First-principles data

TaSTe (R3m), sheet, 1 layer / PBE+D3(BJ) / average DOS within approximately ±0.2 eV of the Fermi level: 0.777 states/eV per atom